Computed values

GaN, substitutional lithium impurity at the gallium site, neutral defect with 2 unpaired electrons, concentration 1 × 10²⁰ cm⁻³
functional: PBEsol (partly with r²SCAN force constants) + T-matrix and Boltzmann transport
remark: the same calculation in r2SCAN missed its lab check; leaves out scattering by the defect's spin or reorientation; the change in the bonds probably reaches beyond the atoms calculated; from a small supercell, whose images affect the defect strongly; sensitive to a small gap between the defect's levels
mean phonon-defect scattering rate τ⁻¹ at 1 THz from the force-constant perturbation VK alone: 0.32 ns⁻¹
mean phonon-defect scattering rate τ⁻¹ at 1.5 THz from the force-constant perturbation VK alone: 1.7 ns⁻¹
mean phonon-defect scattering rate τ⁻¹ at 2 THz from the force-constant perturbation VK alone: 6.2 ns⁻¹
mean phonon-defect scattering rate τ⁻¹ at 3 THz from the force-constant perturbation VK alone: 120 ns⁻¹
mean phonon-defect scattering rate τ⁻¹ at 4 THz from the force-constant perturbation VK alone: 91 ns⁻¹
mean phonon-defect scattering rate τ⁻¹ at 6 THz from the force-constant perturbation VK alone: 83 ns⁻¹

beta-Si3N4, sodium at an interstitial site, q = +1, defect density 1×10²⁰ cm⁻³, without phonon-carrier scattering
functional: HSE06 (partly with r²SCAN force constants) + T-matrix and Boltzmann transport
remark: the same calculation in r2SCAN missed its lab check on dopants that give free carriers; the defect's scattering is probably a little low; this method makes the pure crystal's conductivity far too high; rough, as an atom is too loosely held to be harmonic
mean phonon-defect scattering rate τ⁻¹ at 2 THz from the force-constant perturbation VK alone: 0.82 ns⁻¹
mean phonon-defect scattering rate τ⁻¹ at 3 THz from the force-constant perturbation VK alone: 13 ns⁻¹
mean phonon-defect scattering rate τ⁻¹ at 4 THz from the force-constant perturbation VK alone: 63 ns⁻¹
mean phonon-defect scattering rate τ⁻¹ at 6 THz from the force-constant perturbation VK alone: 24 ns⁻¹
mean phonon-defect scattering rate τ⁻¹ at 8 THz from the force-constant perturbation VK alone: 43 ns⁻¹
mean phonon-defect scattering rate τ⁻¹ at 12 THz from the force-constant perturbation VK alone: 28 ns⁻¹

β-Ga2O3, substitutional palladium impurity at the gallium site, octahedrally coordinated Ga site, q = +1, defect density 1e20 cm⁻³, without phonon-carrier scattering
functional: PBEsol (partly with r²SCAN force constants) + T-matrix and Boltzmann transport
remark: the same calculation in r2SCAN missed its lab check on dopants that give free carriers; the defect's scattering is probably a little low
mean phonon-defect scattering rate τ⁻¹ at 1.5 THz from the force-constant perturbation VK alone: 0.79 ns⁻¹
mean phonon-defect scattering rate τ⁻¹ at 2 THz from the force-constant perturbation VK alone: 3.2 ns⁻¹
mean phonon-defect scattering rate τ⁻¹ at 3 THz from the force-constant perturbation VK alone: 12 ns⁻¹
mean phonon-defect scattering rate τ⁻¹ at 4 THz from the force-constant perturbation VK alone: 33 ns⁻¹
mean phonon-defect scattering rate τ⁻¹ at 6 THz from the force-constant perturbation VK alone: 56 ns⁻¹

4H-SiC, substitutional potassium impurity at the carbon site, hexagonal C position in the 4H lattice, charge q = +1, 2 unpaired e⁻, free-carrier scattering omitted, defects at 1E20/cm3
functional: HSE06 (partly with r²SCAN force constants) + T-matrix and Boltzmann transport
remark: the same calculation in r2SCAN missed its lab check on dopants that give free carriers; the defect's scattering is probably a little low; leaves out scattering by the defect's spin or reorientation; from a small supercell, whose images affect the defect strongly
mean phonon-defect scattering rate τ⁻¹ at 2 THz from the force-constant perturbation VK alone: 0.43 ns⁻¹
mean phonon-defect scattering rate τ⁻¹ at 3 THz from the force-constant perturbation VK alone: 2.9 ns⁻¹
mean phonon-defect scattering rate τ⁻¹ at 4 THz from the force-constant perturbation VK alone: 15 ns⁻¹
mean phonon-defect scattering rate τ⁻¹ at 6 THz from the force-constant perturbation VK alone: 330 ns⁻¹
mean phonon-defect scattering rate τ⁻¹ at 8 THz from the force-constant perturbation VK alone: 120 ns⁻¹
mean phonon-defect scattering rate τ⁻¹ at 12 THz from the force-constant perturbation VK alone: 150 ns⁻¹

cubic BAs in F-43m, substitutional chlorine impurity at the arsenic site, q = +2, defect density 1×10²⁰ cm⁻³, without phonon-carrier scattering
functional: HSE06 (partly with r²SCAN force constants) + T-matrix and Boltzmann transport
remark: the same calculation in r2SCAN missed its lab check on dopants that give free carriers; from a small supercell, whose images affect the defect strongly; rough, as an atom is too loosely held to be harmonic
mean phonon-defect scattering rate τ⁻¹ at 1.5 THz from the force-constant perturbation VK alone: 61 ns⁻¹
mean phonon-defect scattering rate τ⁻¹ at 2 THz from the force-constant perturbation VK alone: 80 ns⁻¹
mean phonon-defect scattering rate τ⁻¹ at 3 THz from the force-constant perturbation VK alone: 100 ns⁻¹
mean phonon-defect scattering rate τ⁻¹ at 4 THz from the force-constant perturbation VK alone: 37 ns⁻¹
mean phonon-defect scattering rate τ⁻¹ at 6 THz from the force-constant perturbation VK alone: 60 ns⁻¹
mean phonon-defect scattering rate τ⁻¹ at 8 THz from the force-constant perturbation VK alone: 71 ns⁻¹

diamond (C), substitutional magnesium, neutral defect with 2 unpaired electrons, concentration 1 × 10²⁰ cm⁻³
functional: PBEsol (partly with r²SCAN force constants) + T-matrix and Boltzmann transport
remark: the same calculation in r2SCAN missed its lab check; leaves out scattering by the defect's spin or reorientation; rough, as its spin state depends on the k-points; sensitive to a small gap between the defect's levels
mean phonon-defect scattering rate τ⁻¹ at 4 THz from the force-constant perturbation VK alone: 60 ns⁻¹
mean phonon-defect scattering rate τ⁻¹ at 6 THz from the force-constant perturbation VK alone: 420 ns⁻¹
mean phonon-defect scattering rate τ⁻¹ at 8 THz from the force-constant perturbation VK alone: 140 ns⁻¹
mean phonon-defect scattering rate τ⁻¹ at 12 THz from the force-constant perturbation VK alone: 320 ns⁻¹
mean phonon-defect scattering rate τ⁻¹ at 16 THz from the force-constant perturbation VK alone: 230 ns⁻¹
mean phonon-defect scattering rate τ⁻¹ at 24 THz from the force-constant perturbation VK alone: 160 ns⁻¹

ZnInGaO4 in R3m, Gd on Ga's site, ordered model, neutral, 1e20 defects/cm³
functional: PBEsol (partly with r²SCAN force constants) + T-matrix and Boltzmann transport
remark: the same calculation in r2SCAN missed its lab check; the real, disordered material conducts heat much less well
mean phonon-defect scattering rate τ⁻¹ at 0.5 THz from the force-constant perturbation VK alone: 0.0056 ns⁻¹
mean phonon-defect scattering rate τ⁻¹ at 1 THz from the force-constant perturbation VK alone: 0.10 ns⁻¹
mean phonon-defect scattering rate τ⁻¹ at 1.5 THz from the force-constant perturbation VK alone: 0.68 ns⁻¹
mean phonon-defect scattering rate τ⁻¹ at 2 THz from the force-constant perturbation VK alone: 7.4 ns⁻¹
mean phonon-defect scattering rate τ⁻¹ at 3 THz from the force-constant perturbation VK alone: 35 ns⁻¹
mean phonon-defect scattering rate τ⁻¹ at 4 THz from the force-constant perturbation VK alone: 41 ns⁻¹

α-Al2O3 in R-3c, Ta on Al's site, neutral, 2 unpaired electrons, 1e20 defects/cm³
functional: PBEsol (partly with r²SCAN force constants) + T-matrix and Boltzmann transport
remark: the same calculation in r2SCAN missed its lab check; leaves out scattering by the defect's spin or reorientation; sensitive to a small gap between the defect's levels
mean phonon-defect scattering rate τ⁻¹ at 2 THz from the force-constant perturbation VK alone: 1.7 ns⁻¹
mean phonon-defect scattering rate τ⁻¹ at 3 THz from the force-constant perturbation VK alone: 9.9 ns⁻¹
mean phonon-defect scattering rate τ⁻¹ at 4 THz from the force-constant perturbation VK alone: 37 ns⁻¹
mean phonon-defect scattering rate τ⁻¹ at 6 THz from the force-constant perturbation VK alone: 130 ns⁻¹
mean phonon-defect scattering rate τ⁻¹ at 8 THz from the force-constant perturbation VK alone: 120 ns⁻¹
mean phonon-defect scattering rate τ⁻¹ at 12 THz from the force-constant perturbation VK alone: 130 ns⁻¹

MgO, zinc at an interstitial site, neutral, defect concentration 1 × 10²⁰ cm⁻³
functional: HSE06 (partly with r²SCAN force constants) + T-matrix and Boltzmann transport
remark: the same calculation in r2SCAN missed its lab check
mean phonon-defect scattering rate τ⁻¹ at 2 THz from the force-constant perturbation VK alone: 5.3 ns⁻¹
mean phonon-defect scattering rate τ⁻¹ at 3 THz from the force-constant perturbation VK alone: 33 ns⁻¹
mean phonon-defect scattering rate τ⁻¹ at 4 THz from the force-constant perturbation VK alone: 330 ns⁻¹
mean phonon-defect scattering rate τ⁻¹ at 6 THz from the force-constant perturbation VK alone: 280 ns⁻¹
mean phonon-defect scattering rate τ⁻¹ at 8 THz from the force-constant perturbation VK alone: 290 ns⁻¹
mean phonon-defect scattering rate τ⁻¹ at 12 THz from the force-constant perturbation VK alone: 320 ns⁻¹

AlSb, substitutional manganese impurity at the aluminum site, charge state -1, 5 unpaired electrons, free-carrier scattering neglected, defect concentration 1 × 10²⁰ cm⁻³
functional: r²SCAN + T-matrix and Boltzmann transport
remark: this method missed its lab check on dopants that give free carriers; the defect's scattering is probably a little low; leaves out scattering by the defect's spin or reorientation
mean phonon-defect scattering rate τ⁻¹ at 0.5 THz from the force-constant perturbation VK alone: 0.039 ns⁻¹
mean phonon-defect scattering rate τ⁻¹ at 1 THz from the force-constant perturbation VK alone: 0.88 ns⁻¹
mean phonon-defect scattering rate τ⁻¹ at 1.5 THz from the force-constant perturbation VK alone: 17 ns⁻¹
mean phonon-defect scattering rate τ⁻¹ at 2 THz from the force-constant perturbation VK alone: 51 ns⁻¹
mean phonon-defect scattering rate τ⁻¹ at 3 THz from the force-constant perturbation VK alone: 31 ns⁻¹